Within r2SCAN+rVV10, amorphous In6Ge5Se89 (remark: a learned potential made the glass) is found to have a harmonic heat capacity (500 K) of 0.303 J/(g K) and a harmonic heat capacity (600 K) of 0.305 J/(g K). a-(Ta₂O₅)₀.₂₆₆(TiO₂)₀.₃₄₂(ZrO₂)₀.₂₆₆(HfO₂)₀.₁₂₇ was studied in r2SCAN+rVV10 (remark: a learned potential made the glass), where its harmonic heat capacity (500 K) equals 0.437 J/(g K) and its harmonic heat capacity (600 K) equals 0.453 J/(g K). Within r2SCAN+rVV10, a-Ge₄₀Se₂₆S₃₄ (at.%) (remark: a learned potential made the glass) is found to have an electronic dielectric constant of 6.73 and a static dielectric constant of 12.0. Within DFT-r2SCAN, a-Si₀.₈₄Ti₀.₁Y₀.₀₆O₁.₂₄N₀.₄₈ (remark: a learned potential made the glass) is found to have a computed gap with tail states of 1.771 eV. Within r2SCAN+rVV10, a-(ZrO₂)₀.₆₉(SiO₂)₀.₂₅(HfO₂)₀.₀₆ (remark: a learned potential made the glass) is found to have an electronic dielectric constant of 4.15 and a static dielectric constant of 18.0. Within r2SCAN+rVV10, a-Ge₁₅As₄₅Se₄₀ (at.%) (remark: a learned potential made the glass) is found to have a density of 4.464 g/cm³, a Young's modulus of 21.493 GPa, a mean coordination of 2.757, a mean bond length of 2.440 Å and a formation energy of -0.041 eV/atom. a-C₉₁H₉ (mass density 2.276 g cm⁻³) was studied in r2SCAN+rVV10 (remark: a learned potential made the glass), where its harmonic heat capacity (500 K) equals 1.33 J/(g K) and its harmonic heat capacity (600 K) equals 1.51 J/(g K). a-(HfO₂)₀.₆₄₉(Y₂O₃)₀.₁₃₅(Al₂O₃)₀.₁₁₅(La₂O₃)₀.₁₀₁ was studied in r2SCAN+rVV10 (remark: a learned potential made the glass), where its harmonic heat capacity (100 K) equals 0.141 J/(g K), its harmonic heat capacity (150 K) equals 0.210 J/(g K), its harmonic heat capacity (200 K) equals 0.263 J/(g K), its harmonic heat capacity (250 K) equals 0.303 J/(g K), its harmonic heat capacity (300 K) equals 0.332 J/(g K) and its harmonic heat capacity (400 K) equals 0.370 J/(g K).